First-principles data

Q: What does HSE06 give for magnesium orthostannate in Cmc2$_{1}$, No. 36?
A: The computed E$_{g}$ is 4.3 eV.

Q: What does r2SCAN give for a (11$\bar{2}$0)-cut slab of RhCo$_{3}$Pt (about 8 Å thick)?
A: The vacuum work function is 4.7 eV.

Task: estimate the PET-OMAD-S (machine-learned potential) result for a (110) slab of ordered Sn$_{0.8}$Ge$_{0.2}$Te in I4, No. 79 (13.9 Å film).
Answer: E$_{surf}$ 0.3 J/m2

Q: What does r2SCAN give for the (001) surface of Ni4Au3 in I4/mmm (12.1 Å film)?
A: The vacuum work function is 5.0 eV.

Task: estimate the r2SCAN result for a 2D sheet of Cu$_{2}$Sb$_{2}$Se$_{5}$ in C2/m, No. 12 (2 layers).
Answer: density of states N(E) averaged over approximately E$_{F}$ ± 0.2 eV 0.536 states/eV per atom

Q: What does r2SCAN give for the Ag$_{Ni}$ defect (6-fold site) in La$_{3}$Ni$_{7}$Cu$_{2}$ in C2/m, No. 12 (1 in 21)?
A: The substitution energy is 0.6 eV.

Q: What does r2SCAN give for a (100) slab of CaNi$_{3}$Sb$_{2}$ in C2/m, No. 12 (7.1 Å film)?
A: The E$_{surf}$ is 1.1 J/m2.

Task: estimate the HISS result for the In$_{Ag}$ defect in Au$_{2}$Ag in Fddd, No. 70 (1 in 8).
Answer: density of states N(E) averaged over approximately E$_{F}$ ± 0.4 eV 0.220 states/eV per atom

Task: estimate the rMS-RPBEl result for the W$_{In}$ defect in rocksalt indium(III) phosphide in Fm$\bar{3}$m, No. 225 (1 in 16) (remark: doubtful: it includes the strain energy of another functional's geometry).
Answer: substitution energy 0.5 eV

Q: What does HSE06 give for a (001) slab of ordered Sn$_{0.5}$Ge$_{0.5}$O$_{2}$ in Pmmm, No. 47 (9.8 Å film)?
A: The computed smallest direct gap is 2.667 eV.

Q: What does r2SCAN give for YMo$_{3}$WCu$_{3}$O$_{12}$ in R$\bar{3}$, No. 148?
A: The mass density is 7.284 g/cm³, the mean distance to the closest neighbouring atom is 2.016 angstrom, the cell length a is 10.69 angstrom, the cell parameter along the c axis is 6.514 angstrom, the mean nearest-neighbour (NN) distance of tungsten for a coordination number of 6 is 1.953 angstrom and the mean nearest-neighbour (NN) distance of molybdenum for a coordination number of 6 is 1.997 angstrom.

Task: estimate the LDA result for a (110) slab of half-Heusler lithium magnesium nitride (7.0 Å film).
Answer: electron affinity (EA) 3.0 eV